DFT results

- Nb₂Fe intermetallic (P3̄m1): r²SCAN (remark: doubtful: a missing or small moment may come from starting with too little spin, or none) frequency of the lowest Γ-point optical mode (negative values denote imaginary frequencies) 176.8 cm-1